DFT results

Within r²SCAN+rVV10, the reaction SiMe3(OMe) → C4H11OSi* + H* (by C-H scission; SiMe3(OMe) = methoxytrimethylsilane) on bare Cu(111) surface (A = 0.88 nm² per cell) is found to have a Bader charge on the reacting Cu atom in the transition state of 0.17 e, a Bader charge on the reacting C atom in the transition state of -0.97 e and a Bader charge on the reacting H atom in the transition state of -0.10 e.